According to ωB97M-V/SMD//B3LYP-D4, the first transition state in the aqueous cleavage of the Ge-N bond of GeF3-NH2 (a cluster model of the oxidised surface of a nitride of Ge) by OH⁻ (3 further explicit waters, etchant at 1 mol/L, associative path; at this point: Ge-O forms and H transfer) has a Ge-N Wiberg bond order (bond to the leaving group) of 0.97, an intrinsic atomic orbital charge on the central Ge of 1.90 e and an intrinsic atomic orbital charge on the leaving N of -0.98 e.